Computed values

| crystal | symmetry | case | theory | strain normal to the (001) plane [%] |
|---|---|---|---|---|
| Cd2STe | P-4m2 | biaxially strained by +1.5% in the (001) plane | PBEsol | -2.192 |
| chalcopyrite NaPN2 | - | biaxially strained by +3% in the (001) plane | PBEsol | -3.433 |
| Ti2Cd | I4/mmm | biaxially strained by -0.8% in the (001) plane | PBEsol | 0.764 |
| tetragonal diplatinum silicide | - | biaxially strained by +1% in the (001) plane | PBEsol | -1.204 |
| rutile GeO2 | P42/mnm | +0.5% biaxial strain in the (001) plane | PBEsol | -0.306 |
| ruthenia (RuO2) | P42/mnm | biaxially strained by +1% in the (001) plane | PBEsol | -0.744 |
| LiBO2 | I-42d | -0.75% biaxial strain in the (001) plane | PBEsol | 0.862 |
| tetragonal SiS2 | I-42d | -4.5% biaxial strain in the (001) plane | PBEsol | 5.161 |